PBE0 gives Sc3GaO6 (R3) (at 8 GPa) a calculated direct band gap of 7.351 eV.
PBE+U gives FeMn2O4 (Imm2) a maximum site-projected spin moment of 4.590 μB.